{"formula": "ZnMn4S8", "sg": "No. 166", "xc": "r2SCAN meta-GGA", "μ_0M [T]": 0.21, "spin polarization of the density of states at the Fermi level [%]": 31}